Simulation summary

- alpha-Tl2Te2O5: hybrid DFT (HSE06) calculated E_gap 3.40 eV
- tetragonal lithium indium oxide: DFT (r2SCAN) slope of Eg versus pressure 46.8 meV/GPa, calculated volume deformation potential of the band gap aV -4.32 eV, calculated derivative of the smallest direct gap with respect to ln V -4.94 eV, inverse volume compressibility 92.4 GPa
- Mg4TiZn5 (P4/mmm): DFT (r2SCAN) interband part of Im ε(ω) at a photon energy of 3 eV 14, interband part of Im ε(ω) at a photon energy of 5 eV 2.9
- Tl3YCl6 (C2): hybrid DFT (HSE06) calculated E_gap 4.63 eV
- CsNaPuCl6 (P-31c): r²SCAN+U hull distance 18 meV atom⁻¹, volumetric mass density 3.05 g/cm³
- BaIrO4 (P-1): DFT (r2SCAN) modulus of rigidity 23.3 GPa, Young's modulus 62.7 GPa, Poisson's ratio (μ) 0.34, volumetric mass density 6.62 g/cm³, inverse volume compressibility 59.5 GPa, elastic anisotropy (universal index) 3.1
- Hf3Ti2Sb3 (P63/mcm): DFT (r2SCAN) Re εr at 633 nm wavelength 4.6, imaginary part of the dielectric constant at a wavelength of 633 nm 18
- VAsO2Cl (P21/m): r²SCAN+U shifted to the HSE06 gap optical absorption edge at 1 μm⁻¹ (direct transitions only) 4.08 eV, calculated blueshift of the absorption onset from the bandgap 0.30 eV, optical absorption edge at 10 μm⁻¹ (direct transitions only) 5.33 eV, direct absorption coefficient at 589 nm 0.00 per μm, ideal PCE at 0.5 μm absorber thickness (direct transitions only) 0.0 %
- HfZr4Rh (C2/m): DFT (r2SCAN) EFG tensor eigenvalue Vzz for Hf -5.01 ×10²¹ V/m², asymmetry parameter of the electric field gradient at Hf 0.67, magnitude of CQ(Hf) 408 MHz, highest Hf NQR frequency 83.3 MHz, EFG tensor eigenvalue Vzz for Rh 6.76 ×10²¹ V/m², asymmetry parameter of the electric field gradient at Rh 0.06
- Sn2SeS (Pmn21): r²SCAN+rVV10 mean Bader charge on tin atoms 0.94 e, mean Bader charge on selenium atoms -0.88 e, mean Bader charge on sulfur atoms -1.01 e
- MgMn2Ni9 (P4/mmm): DFT (r2SCAN) ρ × λ (worst axis) 13.9 ×10⁻¹⁶ Ω m², degree of spin polarization of the current 35 %
- Y3Ag4AlS8 (C2/m): r²SCAN+rVV10 mh* (12° from a*) 0.59 m₀, mh at 12° to [001] 0.87 m₀, hole effective mass along the b axis 1.1 m₀
- bismuth nickelate (R3): r²SCAN+U modulus of rigidity 62.0 GPa, Young's modulus 159 GPa, Poisson's ratio (μ) 0.28, volumetric mass density 9.05 g/cm³, inverse volume compressibility 116 GPa, elastic anisotropy (universal index) 0.21
- ZnRh3O6 (Cmmm): DFT (r2SCAN) magnetic moment per atom 0.03 μB per atom
- Th2FeB10 (Pbam): DFT (r2SCAN) Th-6d N(EF) per eV per Th atom 0.29, Th-5f N(EF) per eV per Th atom 0.25, Fe-3d N(EF) per eV per Fe atom 0.87, B-2p N(EF) per eV per B atom 0.085
- BaAg2CrS4 (I222): DFT (r2SCAN) B/G 2.75, vl 3.67 km s⁻¹, transverse sound velocity 1.82 km s⁻¹, Debye sound velocity vD 2.04 km s⁻¹, characteristic Debye temperature Θ 212 K, minimum lattice contribution to the thermal conductivity 0.50 W/(m K)
- ScRuRhSi2 (I-4m2): DFT (r2SCAN) atomic volume 15.5 Å^3/atom
- CsRb2PaS4 (C2/m): r²SCAN+rVV10 shortest Pa–S distance 2.56 Å, shortest Rb–S distance 3.23 Å, shortest Cs–S distance 3.38 Å
- NaRh(CO3)2 (R-3): DFT (r2SCAN) shortest C–O distance 1.28 Å, shortest Rh–O distance 2.04 Å, shortest Na–O distance 2.35 Å
- WMo3Te2Se2S4 (P3m1): r²SCAN+rVV10 Re εr at 633 nm wavelength 17, imaginary part of the dielectric constant at a wavelength of 633 nm 8.5
- Y2Ga5 (C2/m): DFT (r2SCAN) free-carrier plasma frequency 3.36 eV, vF,rms 6.01 ×10⁵ m/s, bulk resistivity × electron mean free path 27.3 ×10⁻¹⁶ Ω m², minimum plasma energy ħω_p 3.01 eV, largest principal plasma frequency 3.58 eV, best-axis ρλ 25.0 ×10⁻¹⁶ Ω m²
- Ba2InGa3Ge4 (P-4m2): DFT (r2SCAN) intensity reflection coefficient at 450 nm 60 %, intensity reflection coefficient at 550 nm 56 %, intensity reflection coefficient at 633 nm 54 %, intensity reflection coefficient at 650 nm 54 %
- Nb4C3 (R3m): DFT (r2SCAN) intensity reflection coefficient at 450 nm 47 %, intensity reflection coefficient at 550 nm 52 %, intensity reflection coefficient at 633 nm 56 %, intensity reflection coefficient at 650 nm 57 %
- Nb4NiB (P4/mcc): DFT (r2SCAN) N(EF) 0.54 per eV per atom